## beta-GaNaO2
r²SCAN results
total magnetic moment per atom: 0.0 Bohr magnetons per atom

## CuSeO3 (P4/nmm, no. 129)
r2SCAN+rVV10 results
elastic shear modulus: 26 GPa
E: 68.5 GPa

## TaRbF6 (Fm-3m, no. 225)
r²SCAN results
volume per atom: 26 A^3/atom

## NaCuBe2O4 (C2/m)
r2SCAN+rVV10 results
volume per atom: 10 A^3/atom